loss of one H atom from adsorbed BH3 to the Mo(110) surface, leaving BH2* and H*, at a N(CH3)2 precoverage of 2.7 per nm², A = 1.12 nm²; rev-vdW-DF2 (remark: not checked against measurements); reaction energy relative to isolated adsorbed species, without coadsorbate interactions -0.27 eV
GaAs (110) surface, otherwise clean, reaction CH3* + H* → CH4(g) (recombinative desorption) at two bonded surface atoms (Ga-CH3 and N-H), surface supercell of 1.35 nm²; rev-vdW-DF2//r²SCAN+rVV10 (remark: not checked against measurements); reaction energy to the separated products 0.75 eV; reaction energy ΔE before by-product desorption, products adsorbed 0.61 eV; desorption energy of the volatile product 0.15 eV